DFT results

Cs3As (P63cm, No. 185) by r2SCAN0 => formation enthalpy -0.41 eV per atom
FeOCl (Pmmn, No. 59) by HSE06+D3 => formation enthalpy -1.51 eV per atom [observed: formation enthalpy = -97.65 kcal/mol, or -1.412 eV/atom (298 K)]
orthorhombic ZnSiN2 (Pna21) by PBE0 => formation enthalpy -0.88 eV per atom
W3Eu2O12 (C2/c, No. 15) by PBE+U => formation enthalpy -2.56 eV per atom